Simulation summary

| crystal | symmetry | system | method | remark | result |
|---|---|---|---|---|---|
| low-density non-crystalline InGaZnO4 (mass density 5.24 g/cm³) | - | O atom (bonded to 3 In and 1 Zn at 2.02 to 2.64 Å), non-defective cell, melt-quench realization 3 | HSE06 on r2SCAN geometries | such values missed their lab check; a learned potential made the glass | electric quadrupole coupling constant C_Q of the O-17 nucleus 2.85 MHz |
| amorphous Ga-Zn oxide (Ga:Zn = 2:1) | - | Ga atom (bonded to 4 O at 1.79 to 1.90 Å), defect-free, quenched sample 1 | DFT (r2SCAN) | such values missed their lab check; a learned potential made the glass | nuclear quadrupole coupling constant C_Q of ⁷¹Ga -20.2 MHz; η (EFG) 0.82 |
| substitutional Zn at a site 5.2 Å below the Rh(110) surface | - | - | BEEF-vdW on rescaled rev-vdW-DF2 geometries | the same calculation in rev-vdW-DF2 missed its lab check on pure metals | substitution energy E_sub (Zn on the Rh site, elemental solid reference states) -0.57 eV |
| gas-phase reaction Zn(C2H5)(acac) → Zn(C2H5)(CH3) + CH3C(O)CHCO | - | acac: acetylacetonate | r2SCAN+rVV10//PBE0-D3(BJ) | the same calculation in ωB97M-V missed its lab check on main-group barriers; the saddle lies below the separated products; a bond opens before this saddle, over an unknown barrier | activation enthalpy ΔH‡ at 298 K, one step 222.8 kJ mol⁻¹ |
| aluminum-terminated CsCl-type NiAl(100) surface after adsorption of one hydrogen atom per cell | - | A = 131 Å² per surface cell | DFT (r2SCAN) | not checked against measurements | k∥-conserving fraction of electron reflection 0.96; interband share of electron reflection 0.00 |
| the transition state of the gas-phase reaction MoOF4 + Si(OOH)(OSiH3)3 → MoO(OOSi(OSiH3)3)F3 + HF | - | singlet path; second reactant: a molecular model of a hydroperoxide; surface modeled: silica | ωB97X-D3(BJ) | another of the model's groups binds in the highest saddle, which may lie too low | distance between the H and F atoms of the bond being made 1.19 Å; forming-bond H-F Mayer BO 0.43 |
| bare amorphous HfO2 | - | etch step Br2(g) → Br (on 1 Hf) + Br (on 2 Hf and 1 O) (Br2 breaking its Br-Br bond), 1.19 nm² cell | r2SCAN+rVV10 | not checked against measurements; a lower path may exist; one patch of a glass that a learned potential made | ETS − EIS 0.16 eV; transition-state energy relative to the separated reactants -1.00 eV; energy barrier for the back reaction 0.20 eV; maximum energy climb along the reaction path, from any state to a later one 0.16 eV |
| solid Sn(C9H15N2Si)Cl3 (C9H15N2Si has SMILES Cc1cccc([N-][Si](C)(C)C)n1) | - | 4 formula units per primitive cell of the P-1 molecular crystal | r2SCAN-D4//rev-vdW-DF2 | the same calculation in rev-vdW-DF2 missed its lab check on differences between like compounds | ΔE_sub (static, no vibrations) 108.9 kJ mol⁻¹; heat of sublimation at 298 K (approximated as static energy − 2RT) 103.9 kJ mol⁻¹; D4 contribution to ΔE_sub (static) 67.9 kJ mol⁻¹ |
| zinc-blende SiGe | F-43m | vacancy of Ge next to interstitial F, an ordered alloy, charge -1, spin 1, about Cs symmetry, nucleus: Si with 4 Ge at 2.40 to 2.41 Å, 2.41 Å from the atom with the most spin, mean of 2 alike | r2SCAN on HSE06 geometries | the isotropic part lacks core polarization | isotropic hyperfine interaction with the ²⁹Si nucleus -11.8 MHz; anisotropic ²⁹Si hyperfine constant b (A∥ = a + 2b) -2.58 MHz |
| a-InGaZnO (In:Ga:Zn = 1:3:6) | - | O atom (bonded to 3 Ga at 1.89 to 1.91 Å), non-defective cell, melt-quench realization 4 | DFT (r2SCAN) | such values missed their lab check; a learned potential made the glass | electric quadrupole coupling constant C_Q of the O-17 nucleus 5.76 MHz; η (EFG) 0.17 |
| CH3NCH2(ads) on IrAl(110) with Al/Ir termination | - | - | r2SCAN+rVV10//rev-vdW-DF2 | the same calculation in rev-vdW-DF2 missed its lab check on binding energies | Gibbs adsorption energy within the harmonic approximation at 200 °C and 10 Pa -0.45 eV; Gibbs adsorption energy within the harmonic approximation at 300 °C and 10 Pa -0.17 eV; Gibbs adsorption energy within the harmonic approximation at 400 °C and 10 Pa 0.11 eV |
| gas-phase dissociative electron attachment e⁻ + Ir(MeCp)2 → Ir(MeCp) + MeCp⁻ | - | - | ωB97M-V//ωB97X-D3(BJ) | not checked against measurements | reaction threshold energy from thermochemistry at 0 K 3.04 eV |